First-principles data

Ta2MoCo (P4/mmm)
functional: DFT (PBEsol)
remark: without LO-TO splitting
ω_max(Γ): 252 cm⁻¹

Ag3Zn2F8 (C2/m)
functional: PET-MAD-S 1.6 (machine-learned potential)
remark: without LO-TO splitting
ω_max(Γ): 442 cm⁻¹

BaMgGa3 (I-4m2)
functional: r2SCAN meta-GGA
remark: without LO-TO splitting
ω_max(Γ): 232 cm⁻¹

Sc2BiSbTe6 (Cm)
functional: PET-OMAD-S+D3(BJ) (machine-learned potential)
remark: without LO-TO splitting
ω_max(Γ): 238 cm⁻¹